Simulation summary

[r2SCAN ΔSCF on r2SCAN+rVV10 geometries] bare monoclinic ZrO2(-111), surface Zr atom (bonded to 6 O, and to F of the adsorbate; 0.8 Å below the adsorbate-free surface's top heavy atom; one of 2 alike) beside reacted CF2 (split into CF (on O and Zr) and F (on Zr)), coverage 0.75 per nm² (remark: its lab check passed, but had no case like this; other products may be lower; less sure for a transition metal in a compound): Zr 3d5/2 CLS relative to the substrate component = 0.00 eV, initial-state term of ΔEB(Zr 3d5/2) relative to the substrate line = -0.12 eV, relaxation contribution to the Zr 3d5/2 chemical shift with respect to the substrate peak = 0.12 eV